Task: estimate the r²SCAN result for the (010) facet of orthorhombic La3AuAg3 in Imm2 (9.4 Å film).
Answer: E_vac − E_F 3.24 eV

Q: What does optPBE-vdW give for the (110) facet of tetragonal Ag8Sb in I4/mmm (12.3 Å film)?
A: The E_vac − E_F is 4.52 eV.

Q: What does optB88-vdW give for the (110) facet of tetragonal La3Zn2Al in P4/mmm (7.8 Å film)?
A: The E_vac − E_F is 3.28 eV.

Q: What does WC give for the (11-20) facet of hexagonal ordered HfAs0.5P0.5 in P63/mmc (9.2 Å film)?
A: The E_vac − E_F is 3.99 eV.